Simulation summary

DFT-HSE06 gives orthorhombic ILuO4Y2 in Cmcm a magnetization M of 0.00 μ_B/atom. DFT-PBE predicts that orthorhombic AgBiCl2S in Cmcm has a magnetization M of 0.00 μ_B/atom. DFT-r2SCAN predicts that tetragonal Fe2RhSi in P4_2/mmc has a magnetization M of 1.38 μ_B/atom. DFT-r2SCAN gives hexagonal AsEuRh in P6_3/mmc a magnetization M of 0.00 μ_B/atom. DFT-r2SCAN gives Li3PSe4 in I-42m a magnetization M of 0.00 μ_B/atom. DFT-r2SCAN gives orthorhombic CoLi4O4 in Cmcm a magnetization M of 0.00 μ_B/atom. r2SCAN+rVV10 gives K2SrY2Se5 in P2/m a magnetization M of 0.00 μ_B/atom. DFT-r2SCAN gives orthorhombic CuPd2Sn in Pmma a magnetization M of 0.00 μ_B/atom. DFT-r2SCAN predicts that monoclinic LiMnO3 in Cc has a magnetization M of 0.00 μ_B/atom. r2SCAN+rVV10 predicts that tetragonal ordered Mg0.25Zn0.75Te in P-4m2 has a magnetization M of 0.00 μ_B/atom. r2SCAN+U+rVV10 predicts that MgNiO2 in P4/mmm has a magnetization M of 0.00 μ_B/atom. r2SCAN+rVV10 gives orthorhombic InLuMgSe5Sr in Cmc2_1 a magnetization M of 0.00 μ_B/atom.